We ran DD-r2SCANH on MgSc4Al6O16 (Cm) and found that its bandgap difference (lowest direct − fundamental, DD-r2SCANH) is 0.09 eV. We ran DD-r2SCANH with spin-orbit coupling on thoreaulite (O$_{6}$SnTa$_{2}$) and found that its bandgap difference (lowest direct − fundamental, DD-r2SCANH) is 0.02 eV. We ran DD-r2SCANH with spin-orbit coupling on F$_{6}$SbTl (R$\bar{3}$, no. 148) and found that its bandgap difference (lowest direct − fundamental, DD-r2SCANH) is 0.21 eV. We ran DD-r2SCANH with spin-orbit coupling on Tl4HfS4 (P-1) and found that its bandgap difference (lowest direct − fundamental, DD-r2SCANH) is 0.08 eV. When MgCd2ZnS4 (I-42m) is calculated with DD-r2SCANH with spin-orbit coupling, the bandgap difference (lowest direct − fundamental, DD-r2SCANH) is 0.00 eV. When Al$_{2}$PdSe$_{3}$ (Cc, no. 9) is calculated with DD-r2SCANH with spin-orbit coupling, the bandgap difference (lowest direct − fundamental, DD-r2SCANH) is 0.29 eV. When LiSe$_{2}$Tb (R$\bar{3}$m, no. 166) is calculated with DD-r2SCANH (remark: 4f levels left out), the bandgap difference (lowest direct − fundamental, DD-r2SCANH) is 1.20 eV. When O$_{5}$Sc$_{2}$Se (P2$_{1}$/c, no. 14) is calculated with DD-r2SCANH with spin-orbit coupling, the bandgap difference (lowest direct − fundamental, DD-r2SCANH) is 0.07 eV. We ran DD-r2SCANH on Ca2NF (I41/amd) and found that its bandgap difference (lowest direct − fundamental, DD-r2SCANH) is 0.38 eV. When NaCl-type MgTe is calculated with DD-r2SCANH with spin-orbit coupling, the bandgap difference (lowest direct − fundamental, DD-r2SCANH) is 2.03 eV. When pyrochlore-type O$_{3}$W is calculated with DD-r2SCANH with spin-orbit coupling, the bandgap difference (lowest direct − fundamental, DD-r2SCANH) is 0.33 eV. When Ca2MgWO6 (P21/c) is calculated with DD-r2SCANH with spin-orbit coupling, the bandgap difference (lowest direct − fundamental, DD-r2SCANH) is 0.05 eV. We ran DD-r2SCANH on MgCo2S4 (Fd-3m) and found that its bandgap difference (lowest direct − fundamental, DD-r2SCANH) is 0.45 eV. When O$_{3}$SbSc (R$\bar{3}$, no. 148) is calculated with DD-r2SCANH with spin-orbit coupling, the bandgap difference (lowest direct − fundamental, DD-r2SCANH) is 0.96 eV. We ran DD-r2SCANH with spin-orbit coupling on BeCu$_{2}$S$_{2}$Se$_{2}$Si (Pc, no. 7) and found that its bandgap difference (lowest direct − fundamental, DD-r2SCANH) is 0.08 eV. When Bi2O2Se (I4/mmm) is calculated with DD-r2SCANH with spin-orbit coupling, the bandgap difference (lowest direct − fundamental, DD-r2SCANH) is 0.82 eV. We ran DD-r2SCANH with spin-orbit coupling on F$_{4}$S$_{3}$Zn$_{5}$ (C222$_{1}$, no. 20) and found that its bandgap difference (lowest direct − fundamental, DD-r2SCANH) is 0.00 eV. We ran DD-r2SCANH with spin-orbit coupling on Ba$_{2}$NbO$_{6}$Zr (R$\bar{3}$, no. 148) and found that its bandgap difference (lowest direct − fundamental, DD-r2SCANH) is 0.42 eV. When AsO$_{5}$Ta (Pnma, no. 62) is calculated with DD-r2SCANH with spin-orbit coupling, the bandgap difference (lowest direct − fundamental, DD-r2SCANH) is 0.00 eV. We ran DD-r2SCANH with spin-orbit coupling on BaLiS$_{3}$Sc (Cmcm, no. 63) and found that its bandgap difference (lowest direct − fundamental, DD-r2SCANH) is 0.26 eV. We ran DD-r2SCANH with spin-orbit coupling on Mg$_{2}$N$_{3}$Sb (C2/c, no. 15) and found that its bandgap difference (lowest direct − fundamental, DD-r2SCANH) is 0.03 eV. When Cs2WO(O2)F4 (Cmc21) is calculated with DD-r2SCANH with spin-orbit coupling, the bandgap difference (lowest direct − fundamental, DD-r2SCANH) is 0.00 eV. When Al2Mo3O12 (R-3c) is calculated with DD-r2SCANH with spin-orbit coupling, the bandgap difference (lowest direct − fundamental, DD-r2SCANH) is 0.05 eV. When CaB4O7 (Pmn21) is calculated with DD-r2SCANH, the bandgap difference (lowest direct − fundamental, DD-r2SCANH) is 0.34 eV. We ran DD-r2SCANH on CaLi$_{2}$O$_{2}$ (P6$_{3}$/mmc, no. 194) and found that its bandgap difference (lowest direct − fundamental, DD-r2SCANH) is 0.14 eV. When Cu$_{3}$KS$_{2}$ (C2/m, no. 12) is calculated with DD-r2SCANH with spin-orbit coupling, the bandgap difference (lowest direct − fundamental, DD-r2SCANH) is 0.08 eV. We ran DD-r2SCANH with spin-orbit coupling on AsBa$_{8}$Bi$_{3}$Se$_{2}$ (C2, no. 5) and found that its bandgap difference (lowest direct − fundamental, DD-r2SCANH) is 0.00 eV. When Al$_{6}$AsP$_{5}$ (P31m, no. 157) is calculated with DD-r2SCANH with spin-orbit coupling, the bandgap difference (lowest direct − fundamental, DD-r2SCANH) is 0.24 eV. We ran DD-r2SCANH on orthorhombic O$_{3}$PrSc (remark: 4f levels left out) and found that its bandgap difference (lowest direct − fundamental, DD-r2SCANH) is 0.00 eV. We ran DD-r2SCANH with spin-orbit coupling on AlBeCuTe$_{4}$Zn (I$\bar{4}$, no. 82) and found that its bandgap difference (lowest direct − fundamental, DD-r2SCANH) is 0.01 eV. We ran DD-r2SCANH with spin-orbit coupling on AlAsO$_{6}$Si (P4$_{2}$nm, no. 102) and found that its bandgap difference (lowest direct − fundamental, DD-r2SCANH) is 0.00 eV. When Be2SiC2 (P42/nmc) is calculated with DD-r2SCANH, the bandgap difference (lowest direct − fundamental, DD-r2SCANH) is 0.21 eV.